First-principles data

near-interface Sb_Si defect on a Si DB site (three N neighbors) in the SiO₂/Si₃N₄ stack, 6.8 Å into the amorphous Si3N4 from interface 1 / HSE06 hybrid DFT (remark: one site in one model; this method missed its lab check) / isotropic Sb-121 hyperfine coupling of the atom with the most spin (charge state +1): 6306.5 MHz